We ran RPBE on S diffusion along the (11-24)[1-100] symmetric tilt grain boundary in hcp Ru (remark: the same calculation in r2SCAN missed its lab check; may depend on the cell's width) and found that its migration barrier of the S_Ru–V_Ru complex in the [22-4-3] direction is 1.46 eV.